{"formula": "Bi2SnO2F4", "sg": "Cmcm", "xc": "GGA-PBE", "calculated least direct gap [eV]": 2.93}
{"formula": "K3Ag2AuBi2", "sg": "C2/m", "xc": "HSE06 hybrid DFT", "calculated least direct gap [eV]": 1.26}
{"formula": "CaFeTc2O6", "sg": "P42/nmc", "xc": "r2SCAN+U", "calculated least direct gap [eV]": 1.26}
{"formula": "FeThO3F2", "sg": "C2/c", "xc": "r2SCAN meta-GGA", "calculated least direct gap [eV]": 1.20}
{"formula": "K2HgCoO4", "sg": "C2", "xc": "r2SCAN+U", "calculated least direct gap [eV]": 1.52}
{"formula": "Rb2PbCuBr6", "sg": "C2/c", "xc": "r2SCAN+rVV10", "calculated least direct gap [eV]": 0.64}
{"formula": "RbY2AsS2", "sg": "P-3m1", "xc": "HSE06 hybrid DFT", "calculated least direct gap [eV]": 2.33}
{"formula": "BeIn2S4", "sg": "Fd-3m", "xc": "r2SCANh", "calculated least direct gap [eV]": 2.35, "density [g/cm³]": 4.41, "energy above competing phases [meV/atom]": 90}